Ga2Ta3B2 (Immm, no. 71) by GGA-PBEsol => V/N 13.0 Å3/atom
Ag5Si (P-62m, no. 189) by PET-OMat-S (machine-learned potential) => ΔHf 0.11 eV atom⁻¹
nickel monosilicide (P63/mmc, no. 194) by DFT-LDA (remark: doubtful: it includes the strain energy of another functional's geometry) => E − E(Pnma) 546.9 meV atom⁻¹
Pb2Co2ScCa (P-3m1, no. 164) by r²SCAN => N(E) within ~0.2 eV of EF 0.679 states/eV per atom
La2O2Te (I4/mmm) by GGA-PBEsol => lowest zone-center optical phonon frequency (negative if imaginary) 76.28 cm⁻¹, direction-averaged lattice contribution to the thermal conductivity at room temperature 8.617 W/m·K, lattice thermal conductivity perpendicular to the c axis at room temperature 10.64 W/m·K, phonon thermal conductivity along the c-axis at room temperature 4.580 W/m·K, average lattice thermal conductivity of the isotopically pure crystal at room temperature 8.873 W/m·K
Al2CuAgTe4 (I-4, no. 82), (100) plane strained biaxially by +3% by DFT-LDA => calculated Eg^dir 0.755 eV
In2Sc3YN6 (P3m1, no. 156) by r²SCAN-L => harmonic average of the effective mass of holes over crystal directions 0.449 m₀
CdNbBr4 (C2/m, no. 12), at the lattice parameters of NbCdI4 by rVV10 => N(E) within ~0.2 eV of EF 0.742 states/eV per atom